Formula	System	Method	Remark	EB (bound if positive) relative to 2 separate interstitial F atoms at 5.1 Å in a-InGaZnO4, for EF = E_VBM(a-InGaZnO4) [eV]	EB (bound if positive) relative to 2 separate interstitial F atoms at 5.1 Å in a-InGaZnO4, for EF = E_midgap(a-InGaZnO4) [eV]	Binding energy (positive if bound) relative to 2 separate atoms of interstitial F 5.1 Å into the amorphous InGaZnO4, Fermi level at the CBM of amorphous InGaZnO4 [eV]
an O vacancy with added 2 F near the interface of amorphous SiO2 on amorphous InGaZnO4	6.4 Å into the amorphous InGaZnO4 from interface 1	r2SCAN	one site in one model; a nearby site is lower; a lower state of another sort isn't counted; a lower structure may be missing; not checked against measurements	0.53	2.59	2.59